First-principles data

Task: estimate the DFT (LDA) result for a rock-salt NaCl(001) slab (t_film = 14.0 Å).
Answer: ionization potential 6.60 eV
In the lab, NaCl (Fm-3m) shows an ionisation energy of 8.54 eV (photoelectric threshold).

Task: estimate the MACE-MPA-0 (machine-learned potential) result for Ge5SiN8 (F-43m).
Answer: enthalpy of formation -0.12 eV atom⁻¹

Task: estimate the PBE+D3(BJ) result for a 2D slab of 2H-SnS2 (2-layer).
Answer: ionization potential 6.73 eV
In experiments on SnS2 (P-3m1), the ionisation energy is 6.44 eV (single crystal, 300 K, slight surface contamination, possible band bending, XPS).

Task: estimate the revPBE result for SnFeAs (No. 31).
Answer: density of states N(E) averaged over approximately EF ± 0.2 eV 0.866 states/eV per atom

Task: estimate the PBE+D3(BJ) result for HfVSe2Te2 (Pm).
Answer: magnetic moment 0.22 μB per atom

Task: estimate the DFT-r2SCAN result for a zinc-blende AlP(110) slab (t_film = 9.7 Å).
Answer: ionization potential 6.00 eV

Q: What does DFT-r2SCAN give for a neutral Al antisite on the Ag site (Al(Ag)) (site 3 of 4) in AlAg (No. 6) (32-atom supercell)?
A: The average outward breathing displacement of the defect's nearest neighbours is -0.019 angstrom and the maximum host-atom displacement is 0.091 angstrom.

Q: What does DFT-PBE give for a sheet of Bi3Sb3Se4Te5 (remark: doubtful)?
A: The ionization potential is 5.08 eV.

Task: estimate the r2SCAN+D3(BJ) result for an As dopant on a Se site (As(Se)) in CdI2-type HfSe2 (substitution level 1/18).
Answer: unit-cell edge length a 3.743 angstrom, length of lattice vector c 6.149 angstrom, mean dopant–neighbour distance over the 3 closest atoms 2.635 angstrom and ΔV/V (per-atom volumes) -1.700 %

Q: What does DFT-PBEsol give for a BN(110) slab (No. 216) (t_film = 8.9 Å)?
A: The electron affinity is 4.47 eV.
When BN (cubic, F-43m) is measured, the electron affinity is -0.3 eV.

Task: estimate the DFT-PBE result for MoW2O9 (P-3m1).
Answer: calculated Eg 0.34 eV

Q: What does DFT-r2SCAN give for a neutral vacant Ta site (Vac(Ta)) in a sheet of MoTaSe4 (36-atom supercell)?
A: The density of states N(E) averaged over approximately EF ± 0.4 eV is 0.350 states/eV per atom.

Q: What does rev-vdW-DF2 give for an orthorhombic SnCa2(001) slab (t_film = 14.4 Å) (remark: doubtful: it includes the strain energy of another functional's geometry)?
A: The specific surface energy is 1.06 J/m².

Task: estimate the optB88-vdW result for a (0001)-oriented film of SnFe3 (approx. thickness 8 Å, Ge instead of the outermost Sn).
Answer: magnetic moment 1.71 μB per atom

Task: estimate the DFT-PBE result for an AlCo2Ta(110) slab (No. 123) (t_film = 7.9 Å).
Answer: work function 4.17 eV

Q: What does DFT (LDA) give for a PbSnSeTe(100) slab (No. 129) (t_film = 6.6 Å)?
A: The specific surface energy is 0.58 J/m².

Task: estimate the r2SCAN+rVV10 result for a neutral Li interstitial in Sn2GeSiO8 (C2) (24-atom cell).
Answer: calculated largest energy gap near the Fermi level 2.483 eV and calculated gap between the highest occupied and lowest unoccupied levels 0.000 eV

Q: What does PBE+D3(BJ) give for a Br dopant on a Se site (Br(Se)) (next to 2 Hf and 1 Zr) in ZrHfS2Se2 (No. 6) (substitution level 1/8)?
A: The unit-cell edge length a is 5.947 angstrom, the unit-cell edge length b is 3.660 angstrom, the length of lattice vector c is 6.336 angstrom, the mean dopant–neighbour distance over the 3 closest atoms is 2.805 angstrom and the ΔV/V (per-atom volumes) is 0.142 %.

Q: What does DFT-PBEsol give for Nb5ZrCN5 (No. 156)?
A: The density of states N(E) averaged over approximately EF ± 0.4 eV is 0.287 states/eV per atom.

Q: What does DFT-PBE give for the (10-10) surface of IrTe2 (P-3m1) (10.2 Å film)?
A: The specific surface energy is 0.68 J/m².

Q: What does DFT-r2SCAN give for a 2D slab of BAs (No. 194) (1L)?
A: The electron affinity is 4.12 eV.

Q: What does DFT-r2SCAN give for the neutral F interstitial (F(i)) in Ga3AsSb2 (No. 119) (30-atom supercell)?
A: The maximum host-atom displacement is 0.272 angstrom.

Q: What does DFT-PBEsol give for a neutral P antisite on the As site (P(As)) in ordered AlP0.75As0.25 (No. 121) (40-atom supercell at -0.5% equibiaxial strain parallel to (001), pure elements as reservoirs)?
A: The E_form is -0.30 eV.

Q: What does SevenNet-l3i5 (machine-learned potential) give for the (11-20) surface of wurtzite GaP (P63mc) (11.5 Å film)?
A: The specific surface energy is 0.62 J/m².
In experiments on GaP (F-43m), the surface energy is 1.5 J/m² (single crystal, (110) face, indentation bend fracture).

Task: estimate the DFT-PBE result for a Sn2AuIrZr2(11-20) slab (No. 160) (t_film = 6.8 Å).
Answer: work function 4.23 eV

Q: What does DFT-PBE give for an orthorhombic MnP(100) slab (No. 62) (t_film = 5.2 Å)?
A: The specific surface energy is 2.35 J/m².

Task: estimate the HSE06@PBE result for a 2D slab of BiSb3TeSe5.
Answer: calculated Eg 1.02 eV

Q: What does PBE+D3(BJ) give for a neutral Sb interstitial in Sb4STe5 (P1) (30-atom cell)?
A: The maximum host-atom displacement is 2.669 angstrom.

Q: What does MACE-MPA-0 (machine-learned potential) give for a neutral vacant Zn site (Vac(Zn)) (next to 4 Te) in ordered ZnSe0.25Te0.75 (No. 115) (32-atom simulation cell, with respect to the elemental phases)?
A: The E_form is 1.69 eV.

Task: estimate the HSE06@PBE result for a 2D slab of GeBi2Te4 (remark: doubtful).
Answer: electron affinity 4.53 eV

Task: estimate the PET-OMAD-S (machine-learned potential) result for ordered Ge0.25Sn0.375Si0.375 (No. 160).
Answer: enthalpy of formation 0.11 eV atom⁻¹

Q: What does SevenNet-0+D3(BJ) (machine-learned potential) give for β-ZrNCl?
A: The enthalpy of formation is -1.92 eV atom⁻¹.